Task: estimate the r²SCAN result for CaSnGeO5 (space group C2/c).
Answer: ε∞ (r2SCAN) 3.45

Q: What does r²SCAN give for Sb2Se2S (space group Pnma)?
A: The ε∞ (r2SCAN) is 14.05.

Task: estimate the r²SCAN result for SrCaLaBiO6 (space group Pc).
Answer: ε∞ (r2SCAN) 4.16

Task: estimate the r²SCAN result for Pb2B2O5 (space group P1).
Answer: ε∞ (r2SCAN) 4.27

Q: What does r²SCAN give for CaS (space group F-43m)?
A: The ε∞ (r2SCAN) is 3.41.

Q: What does r²SCAN give for LiBe2GaTe4 (space group I-42m)?
A: The ε∞ (r2SCAN) is 7.08.

Q: What does r²SCAN give for double perovskite Sr2YSbO6?
A: The ε∞ (r2SCAN) is 3.70.

Task: estimate the r²SCAN result for Tl4As2O7 (space group P-3m1).
Answer: ε∞ (r2SCAN) 4.65

Q: What does r²SCAN give for AgMgGaSe3 (space group Cm)?
A: The ε∞ (r2SCAN) is 6.30.

Task: estimate the r²SCAN result for Ag2BeSiTe4 (space group I-42m).
Answer: ε∞ (r2SCAN) 9.48

Task: estimate the r²SCAN result for ilmenite CdSnO3 (space group R-3).
Answer: ε∞ (r2SCAN) 4.33

Q: What does r²SCAN give for Sr5Ta4O15 (space group P-3c1)?
A: The ε∞ (r2SCAN) is 4.20.

Q: What does r²SCAN give for Ca(N3)2 (space group Fddd)?
A: The ε∞ (r2SCAN) is 3.01.

Task: estimate the r²SCAN result for HgAs2O6 (space group P-31m).
Answer: ε∞ (r2SCAN) 4.37

Q: What does r²SCAN give for SmZnPO (space group R-3m)?
A: The ε∞ (r2SCAN) is 7.79.

Q: What does r²SCAN give for scheelite-type NdAsO4?
A: The ε∞ (r2SCAN) is 3.71.

Task: estimate the r²SCAN result for sodalite-type Sr4Al6O12Te.
Answer: ε∞ (r2SCAN) 2.92

Task: estimate the r²SCAN result for La3ScS6 (space group R-3).
Answer: ε∞ (r2SCAN) 5.72

Q: What does r²SCAN give for MgZrO3 (space group R-3)?
A: The ε∞ (r2SCAN) is 3.86.